We ran rev-vdW-DF2 on the CH2C(CH2)N* fragmentation step giving CH2CN* + CH2* on a HfN(100) slab with an Hf/N mixed termination (remark: not checked against measurements) and found that its reaction energy E_rxn, non-interacting separate adsorbates is 0.64 eV.